With r2SCAN+rVV10, we obtain for the copper gold tin selenide CuAuSn₂Se₄ (Fmm2, no. 42) a C44 of 15.2 GPa, a C55 of 5.8 GPa and a C66 of 11.7 GPa.